{"compound": "SiC(ads) → C(ads) + Si(ads) on Ir(211)", "method": "rev-vdW-DF2", "C-Si distance in the transition state (breaking bond) [Å]": 2.68, "magnitude of the transition state's imaginary frequency (rigid slab) [cm-1]": 209, "net Bader charge on the adsorbate in the transition state [e]": 0.45, "zero-point correction to the forward barrier [eV]": -0.02}